MnFePt₂Ni₄ in No. 25, (001)-plane biaxial strain: +1.6%; CHGNet 0.3.0 (machine-learned potential); elastic strain energy 1.655 meV/atom; mean biaxial stress (tension positive) 1.309 GPa